| Compound | Space group | Case | Theory | Remark | Result |
|---|---|---|---|---|---|
| PbSnS$_{2}$ (lead tin sulfide) | Pmmn | (100) face, 4.1 Å film | r2SCAN meta-GGA | - | ionization potential 5.0 eV |
| ordered CuSbSe$_{0.75}$S$_{0.25}$Te | Pm | - | MACE-MPA-0+D3(BJ) (machine-learned potential) | - | energy of formation -0.1 eV per atom |
| Pb$_{3}$Se$_{2}$Te | P2/m | - | GGA-PBEsol | doubtful: the gap is so narrow that the bands may be crossed or inverted | theoretical band gap 0.0 eV |
| RuSe2 | C2/m | sheet, 1 layer | rev-vdW-DF2 | - | energy of formation -0.2 eV per atom |
| Fe-Pd-Ni compound Fe$_{4}$PdNi$_{5}$ | Pmmm | (110) face, 4.1 Å film | GGA-PBEsol | - | mean distance to the nearest neighbour 2.386 Å; distance between the film's outermost nuclei 2.251 Å; shortest distance between two atoms 2.344 Å |
| Mg-Zr-Ti compound Mg$_{2}$Zr$_{2}$Ti | I4/mmm | (110) face, 8.5 Å film | HSE06 hybrid DFT | doubtful: it includes the strain energy of another functional's geometry | surface energy 1.5 J/m² |
| Ta-Ni-Al compound TaNi$_{2}$Al$_{3}$ | P4/mmm | - | HSE06 hybrid DFT | - | theoretical band gap 0.0 eV |
| Rh-Co compound RhCo$_{7}$ | P$\bar{6}$m2 | iridium dopant on a cobalt site (site 1 of 3), 1 in 21 | PET-OMat-S (machine-learned potential) | - | substitution energy 0.0 eV |